First-principles data

Compound; Space group; System; Functional; Theoretical band gap [eV]; experimental value
ordered ZrSnTe1.5Se2.5; -; two-dimensional structure; HSE06 hybrid DFT; 0.00; -
rhombohedral GaLaO3; -; (0001)-plane biaxial strain: +1.2%; r2SCAN meta-GGA; 4.20; unstrained GaLaO3 (orthorhombic perovskite, Pnma): band gap 4.4 eV
cubic potassium fluoride; Fm-3m, #225; (111) plane strained biaxially by +3.6%, remaining dimensions unchanged; PBEsol+D3(BJ); 6.00; unstrained KF (rocksalt, Fm-3m): band gap 10.7 eV
Nd2AlGaO6; R-3; at 15 GPa; DFT (PBE); 0.60; -
ZrTaCN; R3m; +3% biaxial strain in the (0001) plane; DFT (PBE); 0.00; -
monoclinic ordered Sb2Te0.75Se2.25; Pm, #6; +1% [010] uniaxial strain; optB88-vdW; 0.50; -
cubic Au4InP; F-43m, #216; cell parameters taken from Au4InAs; WC; 0.00; -
rhombohedral LaPt2Si; R-3m, #166; uniaxially strained by +2% along [11-20], zero transverse strain; DFT (PBE); 0.00; -